Calculated properties

We ran r2SCAN+rVV10 on YScO3(110) covered by Sr3SiO5(110) and found that its W_sep is 1.62 J m⁻², its shortest nearest-neighbor distance across the interface is 2.04 Å and its interface dipole potential is -1.34 eV.
We ran r2SCAN meta-GGA on GaNiLa2Si2 (Imm2) (remark: the crystal is unstable) and found that its energy released upon reaction with solid Ni is 0.71 eV per Ni atom.
We ran r2SCAN+rVV10 with HSE06 band edges on AlGa3N4(010) [wurtzite (11-20)] grown on Ca2SnO4(010) and found that its VBM of AlGa3N4 relative to Ca2SnO4 is 1.26 eV and its CBM of AlGa3N4 relative to Ca2SnO4 is 0.522 eV.
We ran r2SCAN+rVV10 on the Bi(0001)–YF3(111) (β-YF3 structure) interface (remark: this method failed a lab check: a work of adhesion's change between two substrates) and found that its W_sep is 0.280 J m⁻², its work of adhesion (capped at twice the metal surface energy) is 0.282 J m⁻² and its Young's contact angle is 95.4 degrees.
When SnSbTe3 (P21/m) is calculated with r2SCAN meta-GGA, the magnetic moment is 0.00 μB/atom.
When IrP3(110) grown on Sb2S3(100) is calculated with r2SCAN+rVV10 with HSE06 band edges, the VBM of IrP3 relative to Sb2S3 is 1.27 eV and the CBM of IrP3 relative to Sb2S3 is 0.176 eV.
When 1L WSSe (Se side down)/Bi(0001) is calculated with r2SCAN+rVV10 with HSE06 band edges (remark: this method failed a lab check: a barrier's change between two contacts, against spectra), the Schottky barrier height for electrons is 0.549 eV and the Schottky barrier height for holes is 1.38 eV.
We ran r2SCAN+rVV10 on Fm-3m CoSi2(111) on P63/mmc Co(0001) and found that its W_sep is 3.77 J m⁻², its shortest nearest-neighbor distance across the interface is 2.22 Å and its Φ(CoSi2) − Φ(Co) is 0.144 eV.
When a (1 0 -1) slab of Ti6N5 (C2/m) is calculated with r2SCAN meta-GGA, the vacuum work function is 2.95 eV.
We ran r2SCAN+rVV10 on Fddd RuAl2(111) on P63/mmc BN(0001), fit 2 and found that its W_sep is 0.353 J m⁻², its shortest nearest-neighbor distance across the interface is 3.09 Å and its interface dipole potential is 0.865 eV.
We ran r2SCAN+rVV10 on Ta2N(0001) covered by HfGe2(010) and found that its W_sep is 4.59 J m⁻², its shortest nearest-neighbor distance across the interface is 2.67 Å and its Φ(HfGe2) − Φ(Ta2N) is 0.236 eV.
We ran r2SCAN+rVV10 on Au(110) covered by Nb(110) and found that its W_sep is 3.96 J m⁻², its shortest nearest-neighbor distance across the interface is 2.73 Å and its Φ(Nb) − Φ(Au) is -0.371 eV.
When MgH2(100) grown on SnO2(110) is calculated with r2SCAN+rVV10 with HSE06 band edges, the VBM of MgH2 relative to SnO2 is 1.06 eV and the CBM of MgH2 relative to SnO2 is 3.08 eV.
We ran r2SCAN+rVV10 with HSE06 band edges on a film of TaN(10-10) (P-62m) on trigonal La2O3(0001) (remark: this method failed a lab check: a barrier's change between two metals on one substrate) and found that its Schottky barrier height for electrons is 1.47 eV and its Schottky barrier height for holes is 3.80 eV.
We ran r2SCAN+rVV10 on Co2Al9(101) covered by Ti5Al2C3(0001) and found that its W_sep is 3.86 J m⁻², its shortest nearest-neighbor distance across the interface is 2.40 Å and its Φ(Ti5Al2C3) − Φ(Co2Al9) is 0.534 eV.
When a film of Ti2N(210) on PrOI(001) is calculated with r2SCAN+rVV10 with HSE06 band edges (remark: this method failed a lab check: a barrier's change between two metals on one substrate; 4f levels left out), the Schottky barrier height for electrons is 0.893 eV and the Schottky barrier height for holes is 3.43 eV.